{"compound": "Ni3Cd2Sn2", "space_group": "C2/m", "system": "In substituting for Sn, 10% In", "method": "DFT (PBE)", "density of states within about 0.4 eV of the Fermi energy [states/eV per atom]": 0.615}
{"compound": "ordered W0.75Mo0.25O3", "space_group": "Pmm2, no. 25", "system": "tungsten-site niobium (site 1 of 2), 1 of 6 replaced", "method": "DFT (PBE)", "lattice parameter along the a axis [Å]": 5.370, "length of lattice vector b [Å]": 10.73, "unit-cell parameter c [Å]": 4.044, "average distance from the impurity site to the 5 nearest atoms [Å]": 1.940, "change in cell volume per atom [%]": 1.202}
{"compound": "ZrV2N3", "space_group": "P-3m1, no. 164", "system": "(10-10)-oriented surface, 10.5 Å thin film", "method": "r2SCAN meta-GGA", "E_surf [J/m2]": 1.85}
{"compound": "CsKMnH6", "space_group": "F-43m, no. 216", "method": "DFT (PBE)", "maximum spin magnetic moment on a single atom [Bohr magnetons]": 2.335}
{"compound": "vacancy-ordered double perovskite Cs2MoCl6", "system": "(111)-oriented surface, 12.2 Å thin film", "method": "MACE-MPA-0 (machine-learned potential)", "E_surf [J/m2]": 0.05}
{"compound": "ordered BaI0.25Cl1.75", "space_group": "Pm, no. 6", "method": "PET-OMAD-S (machine-learned potential)", "polycrystalline shear modulus in the Voigt-Reuss-Hill approximation [GPa]": 11.89, "modulus of elasticity (Hill average) [GPa]": 31.82, "frequency of the highest optical mode at Γ in the computed cell [cm^-1]": 197.1, "mixing enthalpy with respect to Pnma BaCl2 and Pnma BaI2 [meV/atom]": 1.529, "Hill-averaged Poisson ratio": 0.338, "longitudinal sound velocity vl (polycrystalline) [km/s]": 3.358}
{"compound": "InSbSTe2", "space_group": "R3m, no. 160", "system": "two-dimensional crystal, number of layers: 1", "method": "revPBE+D3", "remark": "doubtful", "CBM depth below vacuum [eV]": 5.11}
{"compound": "Ti2N2O", "space_group": "Cmc21, no. 36", "system": "(010)-oriented surface, 12.1 Å thin film", "method": "PW91", "ionization potential [eV]": 4.33}
{"compound": "GeSiN2O", "space_group": "P21, no. 4", "system": "(001)-oriented surface, 14.4 Å thin film", "method": "r2SCAN+D3(BJ)-ATM", "calculated Eg^dir [eV]": 3.504}
{"compound": "Ti4Si3Ge", "space_group": "Fmmm", "method": "rev-vdW-DF2", "density of states within about 0.4 eV of the Fermi energy [states/eV per atom]": 0.629}
{"compound": "ordered Mg0.5Zn0.5S0.75Se0.25", "space_group": "P3m1, no. 156", "system": "(11-20)-oriented surface, 3.9 Å thin film", "method": "WC", "E_surf [J/m2]": 0.47}
{"compound": "zinc-blende BP", "space_group": "F-43m", "system": "(110) surface, 12.8 Å film", "method": "PBEsol+D3", "CBM depth below vacuum [eV]": 5.20}
{"compound": "vacancy-ordered double perovskite Rb2SnCl6", "space_group": "Fm-3m", "method": "DFT (PBE)", "longitudinal sound velocity vl (polycrystalline) [km/s]": 2.395, "S-wave velocity of the polycrystalline material [km/s]": 1.319, "Debye temperature (elastic) [K]": 138.5}
{"compound": "NiCuAl", "space_group": "Imm2, no. 44", "system": "(010)-oriented surface, 5.0 Å thin film", "method": "AM05", "remark": "doubtful: it includes the strain energy of another functional's geometry", "E_surf [J/m2]": 2.36}
{"compound": "ScTaRu2", "space_group": "Fm-3m", "system": "(110) surface, 6.7 Å film", "method": "DFT-LDA", "remark": "doubtful: it includes the strain energy of another functional's geometry", "E_surf [J/m2]": 2.90}
{"compound": "SnGeS2", "space_group": "Cm", "system": "(010) surface, 7.7 Å film", "method": "HSE06@PBE", "calculated Eg^dir [eV]": 1.283}
{"compound": "Ga3Sb2P", "space_group": "Imm2, no. 44", "system": "(010)-oriented surface, 18.7 Å thin film", "method": "DFT (PBEsol)", "E_surf [J/m2]": 0.57}
{"compound": "ZrO2", "space_group": "Pca21", "system": "(100) surface, 5.3 Å film", "method": "HSE06 hybrid DFT", "remark": "doubtful: the cells may differ in a second way, such as a distortion that only some of them made, so their differences needn't come from the stated change", "ionization potential [eV]": 8.34}
{"compound": "Cu", "system": "(001)-oriented surface, 7.1 Å thin film", "method": "DFT (PBE)", "density of states within about 0.2 eV of the Fermi energy [states/eV per atom]": 0.363}
{"compound": "FeB-type TiSi", "space_group": "Pnma, no. 62", "system": "(010)-oriented surface, 7.3 Å thin film", "method": "DFT (PBE)", "electron work function [eV]": 3.94}
{"compound": "Al2TaVO8", "space_group": "I-4, no. 82", "method": "DFT (PBEsol)", "heat of formation [eV/atom]": -2.71}
{"compound": "theta-Al2O3", "system": "(100)-oriented surface, 11.6 Å thin film", "experiment": "Al2O3 (phase not stated): electron affinity 1.92 eV", "method": "DFT-LDA", "CBM depth below vacuum [eV]": 3.11}
{"compound": "HfNbCN", "space_group": "R3m, no. 160", "system": "hafnium-site zirconium, 1 of 7 replaced", "method": "MACE-MPA-0 (machine-learned potential)", "ΔE_sub [eV]": 0.26}
{"compound": "TiNiSi4", "space_group": "P4/mmm", "method": "r2SCAN meta-GGA", "density of states within about 0.4 eV of the Fermi energy [states/eV per atom]": 0.303}
{"compound": "PdPtSbBi", "space_group": "P3m1, no. 156", "method": "BLYP", "density of states within about 0.2 eV of the Fermi energy [states/eV per atom]": 0.524, "average vF [10⁵ m/s]": 7.333}
{"compound": "ordered Ge0.5SiSn0.5C", "space_group": "P3m1, no. 156", "system": "neutral silicon-on-tin antisite, relative to the pure elements, supercell of 24 atoms", "method": "DFT-LDA", "remark": "doubtful: it includes the strain energy of another functional's geometry", "formation energy E_f [eV]": -0.81}
{"compound": "Janus PtSSe", "space_group": "P3m1", "method": "r2SCAN+rVV10", "density of states within about 0.4 eV of the Fermi energy [states/eV per atom]": 0.155}
{"compound": "orthorhombic BaCl2", "space_group": "Pnma", "system": "(001) surface, 9.4 Å film", "method": "PET-MAD-S 1.6 (machine-learned potential)", "E_surf [J/m2]": 0.31}
{"compound": "PbSnSeTe", "space_group": "R3m, no. 160", "system": "(11-20)-oriented surface, 4.4 Å thin film", "method": "DFT-LDA", "CBM depth below vacuum [eV]": 3.92}
{"compound": "Pb2CGe", "space_group": "R3m, no. 160", "system": "(11-20)-oriented surface, 4.9 Å thin film", "method": "DFT (PBEsol)", "E_surf [J/m2]": 0.73}
{"compound": "Si4Ge3C", "space_group": "P-43m, no. 215", "system": "silicon-site boron, 1 of 16 replaced", "method": "SCAN", "remark": "doubtful", "density of states within about 0.4 eV of the Fermi energy [states/eV per atom]": 0.151}
{"compound": "diamond-cubic Ge", "space_group": "Fd-3m", "system": "neutral Cu interstitial, 32-atom cell", "method": "DFT (PBE)", "max. displacement of host atoms [Å]": 0.060}